AM05 predicts that SnGeSi8 (P1) (remark: doubtful: it includes the strain energy of another functional's geometry) has a mixing energy relative to GeSi4 and SnSi4 in the C2 structure of 3.468 meV per atom.